DFT results

We ran RPBE//rev-vdW-DF2 on the reaction CH2CHCCH* → CHCHCCH* + H* on Al-terminated NiAl(100) and found that its forward barrier E<sub>a</sub>,fwd, referenced to the adsorbed reactant is 1.24 eV and its transition-state energy referenced to the vapor-phase reactant is -1.59 eV.
We ran HSE06 hybrid DFT on a near-interfacial V_O defect (neighbor substitution: 2 Hf → 2 Al) in the all-amorphous HfO<sub>2</sub>/InGaZnO<sub>4</sub> heterostructure (depth in a-HfO<sub>2</sub> = 5.7 Å, relative to interface 1) (remark: one site in one model; a metastable level; the glass itself may hold the carrier; the defect moves or rebonds away from this site; this method missed its lab check) and found that its trap energy E<sub>T</sub> − E<sub>V</sub> for the +1/0 transition, with respect to the a-InGaZnO<sub>4</sub> valence band is 0.75 eV.
When cleavage along a (100) plane doped with Si at Mo sites in molybdenum (Mo) [#229] (Si areal density 2.52 nm⁻², i.e. 1 per 4 in-plane primitive cells, uncharged cell, interlayer spacing 1.58 Å at the cut) is calculated with r2SCAN meta-GGA (remark: r2SCAN probably overstates the clean faces' magnetism), the traction at a rigid opening displacement of 2.2 Å is 11.1 GPa.
When an aluminum interstitial defect in trigonal tellurium is calculated with HSE06 hybrid DFT (remark: an unsure finite-size correction; a charge may not be stable; a lower state may be missing; spin-orbit coupling matters here, and is left out; this method missed its lab check), the transition level ε(3+/1+) measured down from the CBM is 0.44 eV.
We ran r2SCAN meta-GGA on an O atom (bonded to 3 In; 3.55 Å from the defect) at an O vacancy with one H 2.6 Å away (charge -1; as H on metal; the missing O was bonded to 3 In and 1 Ga; the metals nearest to the vacant site are In at 1.7 Å, Ga at 2.2 Å, In at 2.2 Å, Ga at 2.5 Å and Ga at 3.5 Å) in amorphous ternary oxide containing indium and gallium in a mole ratio of 2 to 1 (remark: not checked against measurements; a learned potential made the glass; metals trap two of the electrons, and in HSE06 such forms are almost never as stable as charge +1; without the cell's charged background, about 0.2 eV higher per unit of positive charge; with the core hole its sign may differ) and found that its initial-state O 1s core-level binding energy shift relative to the O average in the defect-free film is -0.29 eV and its ΔE<sub>B</sub>(O 1s, initial state) with respect to the same site in the defect-free cell is 0.09 eV.
When a freestanding [111]-oriented nanowire, 0.45 nm in diameter, of triniobium aluminide (Nb<sub>3</sub>Al) [#223] (8 atoms per unit cell, composition Al<sub>2</sub>Nb<sub>6</sub>) is calculated with PBEsol on rescaled r2SCAN geometries (remark: not checked against measurements; partly reconstructed from the ideal cut), the energy per atom relative to the bulk crystal at 0 K is 2.418 eV atom⁻¹ and the (E − E<sub>bulk</sub>)/A at 0 K (A the nominal surface area) is 2.49 J/m2.
We ran optB88-vdW//rev-vdW-DF2 on SiH<sub>3</sub>SiH<sub>2</sub>/CoSi<sub>2</sub>(111) (Si termination, PF<sub>3</sub> precoverage 1.8 nm⁻²) (in-plane cell area 1.12 nm²) (remark: the same calculation in rev-vdW-DF2 missed its lab check on clean surfaces; an adsorbed state may be short-lived; a bond is so stretched that an adsorbate may be little more than its pieces) and found that its change in E<sub>ads</sub> with respect to the pristine surface (positive = less strongly bound) is 0.27 eV.
When the band of the symmetric W-F stretch of F bonded to Ru and W (one mode per cell) at the reacting site after the step WF5* → WF4* + F* (earlier: WF6 dissociates at its bond to F) on bare Ru(0001) (1.0 nm² cell) is calculated with rev-vdW-DF2 (remark: such values missed their lab check in r2SCAN+rVV10; the product may have lower forms), the harmonic vibrational frequency is 536 cm-1.
When the reaction Ge-O-H* + Ti(OMe)4 → Ge-O-Ti(OMe)3* + MeOH (next cycle's ligand exchange; following O-H* + GeCl4 → O-GeCl3* + HCl and then O-GeCl3* + H2O → O-GeCl2(OH)* + HCl and then O-GeCl2(OH)* + H2O → O-GeCl(OH)2* + HCl and then O-GeCl(OH)2* + H2O → O-Ge(OH)3* + HCl; the grafted Ge is bonded to one O of the surface) on α-cristobalite SiO2(101) with 4.9 single silanols per nm² (1.63 nm² cell) is calculated with HSE06-D3(BJ)//r2SCAN+rVV10 (remark: not checked against measurements), the energy of adsorption of the unreacted species (exothermic taken as negative) is -1.36 eV, the E<sub>rxn</sub> (non-interacting reactants to non-interacting products) is -0.81 eV, the reaction energy from separated reactants to separated products at the most favorable site found is -0.90 eV, the net energy change for adsorption plus surface reaction, starting from separated reactants and excluding product desorption is -1.38 eV and the energy required to desorb the gaseous product is 0.56 eV.
We ran DFT (PBEsol) on Ir_2 cluster on hydroxylated α-Al<sub>2</sub>O<sub>3</sub>(0001) with 15.3 bridging OH groups per nm² (most stable configuration found, no reaction with the surface) (remark: the same calculation in r2SCAN+rVV10 missed its lab check; the intact adatom is only metastable) and found that its E<sub>b</sub>/n relative to isolated adatoms (positive = attractive) is 1.82 eV and its reaction energy for cluster(N) → cluster(N−1) + isolated adatom, all adsorbed is 3.64 eV.
When the gas-phase insertion SiCl(CH3)3 + SiHCl → CH3SiHClSiCl(CH3)CH3 is calculated with transition-state theory with Eckart tunneling on ωB97M-V//ωB97X-D3(BJ) (remark: this method missed its lab check on rates; may be far slower at low pressure), the high-pressure-limit log₁₀(reaction efficiency per collision) at 100 °C is -15.6, the high-pressure-limit log₁₀(reaction efficiency per collision) at 200 °C is -13.5, the high-pressure-limit log₁₀(reaction efficiency per collision) at 300 °C is -12.2 and the high-pressure-limit log₁₀(reaction efficiency per collision) at 400 °C is -11.2.
We ran harmonic transition-state theory on rev-vdW-DF2 on the reaction Al(acac)(CH3)2* → Al(acac)(CH3)* + CH3* on Cu(111) (acac: acetylacetonate) (remark: this method missed its lab check on barriers) and found that its log10 k<sub>f</sub>(200 °C) in s⁻¹ is 4.7, its log10 k<sub>f</sub>(300 °C) in s⁻¹ is 5.9, its log10 k<sub>f</sub>(400 °C) in s⁻¹ is 6.7, its log10(k<sub>rev</sub>/s⁻¹) at 300 °C, per site at unit coverages is 5.0 and its log10 of the reaction probability per gas-surface collision at 300 °C is -5.2.